First-principles data

CdTe, nearest-neighbor As(Te)–In(Cd) pair, charge state 0 by DFT (r2SCAN) (remark: such values missed their lab check, which had only other elements) -> initial-state Cd 3d core-level binding-energy shift relative to the perfect crystal, averaged over 3 atoms 3.3 Å from the defect center -0.20 eV, initial-state Te 3d core-level binding-energy shift relative to the perfect crystal, averaged over 3 atoms 3.6 Å from the defect center 0.24 eV, initial-state Te 3d core-level binding-energy shift relative to the perfect crystal, averaged over 5 atoms 4.8 Å from the defect center -0.05 eV, initial-state Te 3d core-level binding-energy shift relative to the perfect crystal, averaged over 3 atoms 5.7 Å from the defect center -0.08 eV, initial-state Cd 3d core-level binding-energy shift relative to the perfect crystal, averaged over 2 atoms 6.0 Å from the defect center 0.09 eV